With r2SCAN, we obtain for orthorhombic CeRhSb (Pnma) a bulk modulus B_0 of 99 GPa.

With r2SCAN, we obtain for orthorhombic Rb₂GeTeO₆ (Imma) a bulk modulus B_0 of 129 GPa.

With r2SCAN, we obtain for the tetragonal GdCoSi(001) surface (P4/nmm) a vacuum work function of 2.8 eV.

Calculations on orthorhombic La₂NHCl₂ (Ibam) with HSE06 yield a total magnetic moment per atom of 0.0 μB/atom.

With HSE06, we obtain for orthorhombic CsCu₂NbTe₄ (Pna2₁) a computed minimum direct band gap of 1.73 eV.

With r2SCAN, we obtain for the tetragonal Ti₅Te₄(110) surface (I4/m) a DFT-r2SCAN adsorption energy of atomic fluorine of -1.704 eV.

With r2SCAN, we obtain for orthorhombic InAl₂N₃ (Cmc2₁) a lowest formation energy of an A_B + B_A antisite defect pair of 0.90 eV.

With r2SCAN, we obtain for tetragonal GeSiO₄ (I-4) a depth of the hole polaron level of 2.39 eV and a self-trapping energy of the hole polaron of 1.01 eV.

With derived from HSE06, and from the study of doping limits (r2SCAN, against HSE06's band edges), we obtain for Li3LaSb2 (P-3m1) an energy difference between the n-type and p-type doping limits of 2.07 eV.

Calculations on MoCoGe (Pnma) with r2SCAN yield a shear modulus G of 95 GPa and an E of 251 GPa.

Calculations on the tetragonal Pd₄Cu₃Si(116) surface (I4/mmm) with r2SCAN yield a vacuum work function of 4.8 eV.

Calculations on tetragonal BaSr₂Ca₂F₁₀ (I4/mmm) with HSE06 yield a computed minimum direct band gap of 8.68 eV.

Calculations on the ilmenite-type manganese metagermanate(0001) surface (R-3) with r2SCAN+U yield a surface energy per unit area of 0.8 J/m².

With r2SCAN+rVV10, we obtain for hexagonal CsCu₂In₉ (P6/mmm) a V/N of 25 A^3/atom.

Calculations on tetragonal Ba₈Bi₅S (I-4) with r2SCAN yield a V/N of 42 A^3/atom.

Calculations on orthorhombic Ba₄Y₂Cu₆NiO₁₅ (Cmmm) with r2SCAN yield a shear modulus G of 55 GPa and an E of 143 GPa.